Calculated properties

reaction Rh(cyclo[CH2CHCHCHCHCH])(EtCp)* → Rh(EtCp)* + cyclo[CH2CHCHCHCHCH]* on Rh(111) / RPBE//rev-vdW-DF2 (remark: an earlier saddle may be higher) / Ea from the adsorbed reactant: 0.49 eV
reaction Ru(C2H5)Cp(CO)2* → Ru(cyclo[CCHCHCHCH])(C2H5)(CO)2* + H* on Ru(0001) precovered with 10.1 H per nm², lateral cell area: 1.59 nm² / r2SCAN+rVV10//rev-vdW-DF2 (remark: the same calculation in rev-vdW-DF2 missed its lab check on clean surfaces' barriers; the search may have missed a lower arrangement of the layer) / Ea from the adsorbed reactant: 0.38 eV / ETS − E(gas-phase reactant): -2.53 eV / transition-state destabilization relative to the clean surface, both energies referenced to the gas (positive = less stable): 0.63 eV
elementary step NH2CH2CH2N* → NHCH2CH2N* + H* at the Al/Ni-terminated (110) surface of NiAl / RPBE//rev-vdW-DF2 / Ea from the adsorbed reactant: 1.19 eV
the reaction Al(N(CH3)2)2(Me-amd)* → Al(N(CH3)2)2* + Me-amd* on Al/Rh-terminated RhAl(110), Me-amd: N,N'-dimethylacetamidinate / RPBE//rev-vdW-DF2 (remark: the barrier may be far too high, as the path may not begin at the reactant's lowest pose) / Ea from the adsorbed reactant: 0.47 eV / ETS − E(gas-phase reactant): 0.33 eV